trigonal CdS6Zn5 in P3m1, (0001)-plane biaxial strain: -1.5%; MACE-MPA-0 (machine-learned potential); energy relative to the unstrained structure: 3.998 meV per atom; avg. in-plane stress (+ = tension): -2.064 GPa
Cu2ZrP2 in P-3m1, -2.4% uniaxial strain along [0001]; r²SCAN; density of states within about 0.2 eV of the Fermi energy: 0.108 states/eV per atom
CdI2 (cadmium iodide), sheet, biaxial strain ε∥ = -3%; PBEsol; conduction band minimum below the vacuum level: 3.77 eV
wurtzite GeSi, -0.75% strain applied along the [1-100] axis; PBEsol; min. optical phonon freq. at Γ (imag. as negative): 67.61 cm-1
orthorhombic AlAs2Ga2P in Imm2; PBEsol; min. optical phonon freq. at Γ (imag. as negative): 70.44 cm-1
tetragonal O6SnSr2Zr in P4/mmm; MACE-MPA-0 (machine-learned potential); min. optical phonon freq. at Γ (imag. as negative): -152.4 cm-1
trigonal Cr2O9Sr3Ti in P-3m1; PBE+U; formation energy from the elements: -2.89 eV/atom
tetragonal BCZr2 in P4/mmm; PBEsol; formation energy from the elements: -0.65 eV/atom
ZnGeN2 in R3m, +1.6% biaxial strain in the (0001) plane; LDA; energy relative to the unstrained structure: 6.515 meV per atom; avg. in-plane stress (+ = tension): 5.867 GPa
rutile SnO2 in P42/mnm; GLLB-SC; direction-averaged hole mass mh (harmonic mean): 1.754 m_0
orthorhombic NbS4Ti in Cmmm; PET-OMat-S (machine-learned potential); Debye temperature from elastic constants: 330.6 K
orthorhombic GaIn4P5 in Imm2, -3.6% strain applied along the [001] axis; r²SCAN; unit-cell parameter a: 4.159 angstrom; cell length b: 20.83 angstrom; unit cell dimension c: 5.606 angstrom; calculated density: 4.676 g cm⁻³; average nearest-neighbour interatomic distance: 2.471 angstrom; minimum first-shell coordination distance d_min of P: 2.361 angstrom